Simulation summary

| crystal | symmetry | system | functional | remark | result |
|---|---|---|---|---|---|
| FeSi-type RuSi | P213 | under biaxial strain of +3.6% in the (001) plane | SevenNet-0 (machine-learned potential) | - | energy relative to the unstrained cell 15.66 meV/atom; mean in-plane stress, positive in tension 5.240 GPa |
| LiAlPI | P63mc | under biaxial strain of +1% in the (0001) plane | PET-MAD-S 1.6 (machine-learned potential) | - | energy relative to the unstrained cell 1.003 meV/atom; mean in-plane stress, positive in tension 0.595 GPa |
| wurtzite InP | P63mc | +2% biaxial strain in the (0001) plane | rSCAN | - | energy relative to the unstrained cell 9.215 meV/atom; mean in-plane stress, positive in tension 2.808 GPa |
| γ-TiCu | - | under biaxial strain of +1% in the (100) plane | WC | doubtful: it includes the strain energy of another functional's geometry | energy relative to the unstrained cell 1.632 meV/atom |
| TaSe2 | - | sheet, +1% biaxial strain in its plane | PET-OMat-S (machine-learned potential) | - | energy relative to the unstrained cell 3.040 meV/atom; mean in-plane stress, positive in tension 1.304 N/m |
| W6MoN7 | Cm | +1% uniaxial strain along [010], other dimensions held | SevenNet-l3i5 (machine-learned potential) | - | energy relative to the unstrained cell 1.632 meV/atom; uniaxial stress, positive in tension 4.950 GPa |
| Ge2SeTe | Pmn21 | +2.25% shear strain between [001] and [010] | LDA | - | energy relative to the unstrained cell 0.659 meV/atom; shear stress 0.387 GPa; hole mass (harmonic mean over directions) 0.253 m_e |
| TiW2 | Cmmm | +1.5% biaxial strain in the (001) plane, other dimensions held | EAM (force field) | - | energy relative to the unstrained cell 11.66 meV/atom; mean in-plane stress, positive in tension 7.411 GPa |
| Ru3Co2Al5 | P2/m | +0.5% [100] uniaxial strain | SevenNet-0 (machine-learned potential) | - | energy relative to the unstrained cell 0.163 meV/atom; uniaxial stress, positive in tension 0.796 GPa |
| Hg4GeS6 | Cc | under biaxial strain of -1.5% in the (001) plane | PET-OMAD-S+D3(BJ) (machine-learned potential) | - | energy relative to the unstrained cell 2.500 meV/atom; mean in-plane stress, positive in tension -1.219 GPa |
| Hg2STe | P-4m2 | +1.5% [001] uniaxial strain | PBE+D4+SOC | - | energy relative to the unstrained cell 0.431 meV/atom; uniaxial stress, positive in tension 0.323 GPa |
| Cu2ZnSnS4 | I-42m | +2.25% [110]/[001] shear strain | PBEsol | - | energy relative to the unstrained cell 1.287 meV/atom; shear stress 0.948 GPa |
| Ti4MoN5 | R-3m | under biaxial strain of +2% in the (0001) plane | GFN1-xTB (tight binding) | - | energy relative to the unstrained cell 7.365 meV/atom; mean in-plane stress, positive in tension 4.311 GPa |
| NaMo3Se3 | P63/m | -1% biaxial strain in the (11-20) plane | GFN1-xTB (tight binding) | - | energy relative to the unstrained cell 1.829 meV/atom; mean in-plane stress, positive in tension -1.583 GPa |
| NaLiPd6 | C2/m | under biaxial strain of -2% in the (001) plane | PET-OMat-S (machine-learned potential) | - | energy relative to the unstrained cell 5.205 meV/atom; mean in-plane stress, positive in tension -2.676 GPa |
| Nb2WMo2 | R-3m | under biaxial strain of -2% in the (0001) plane | r2SCAN | doubtful | energy relative to the unstrained cell 12.38 meV/atom |
| Hf3Si3N8 | R3 | +0.5% [1-100] uniaxial strain | CHGNet 0.3.0 (machine-learned potential) | - | energy relative to the unstrained cell 0.211 meV/atom; uniaxial stress, positive in tension 1.080 GPa |
| MgCd2CoO4 | Cm | -1.5% [001] uniaxial strain | MACE-MPA-0 (machine-learned potential) | - | energy relative to the unstrained cell 0.953 meV/atom; uniaxial stress, positive in tension -1.353 GPa |
| Sc3NSe3 | P-62m | +1.5% [11-20] uniaxial strain | CHGNet 0.3.0 (machine-learned potential) | - | energy relative to the unstrained cell 0.811 meV/atom; uniaxial stress, positive in tension 0.869 GPa |
| ZrNbN2 | P4/mmm | under biaxial strain of +2.4% in the (001) plane | PW91 | doubtful | energy relative to the unstrained cell 22.89 meV/atom |
| orthorhombic CoSb2 | - | under biaxial strain of -2% in the (010) plane | MACE-MPA-0 (machine-learned potential) | - | energy relative to the unstrained cell 9.617 meV/atom; mean in-plane stress, positive in tension -3.793 GPa |
| CoPtNi2Si4 | Pm | under biaxial strain of +1.2% in the (001) plane | GFN1-xTB (tight binding) | doubtful: it relaxed to a cell whose proportions differ from the given one's by over 8% | energy relative to the unstrained cell 2.226 meV/atom; mean in-plane stress, positive in tension 2.111 GPa |
| Pb2HfTiO6 | Pmm2 | +2.4% biaxial strain in the (001) plane, other dimensions held | PET-MAD-S 1.6+D3(BJ) (machine-learned potential) | - | energy relative to the unstrained cell 15.88 meV/atom; mean in-plane stress, positive in tension 7.439 GPa |
| ZnSiO3 | R32 | under biaxial strain of -1% in the (0001) plane | rigid-ion Morse (force field) | - | energy relative to the unstrained cell 2.769 meV/atom; mean in-plane stress, positive in tension -5.040 GPa |